DFT results

LC-ωPBE-D3(BJ)/SMD//B3LYP-D4 predicts that the reaction SiH2(SiH3)-SiH3 + H2O (Si-Si cleavage, aqueous, Si cluster model) (2 further explicit waters, in pure water, an alternative to the lowest path found, direct path with no adduct) (remark: this method missed its lab check; rough, as a constrained structure stands in for a saddle) has a Gibbs energy of activation at 25 °C taken as the largest increase from the reactants or any preceding minimum of 178.2 kJ mol⁻¹.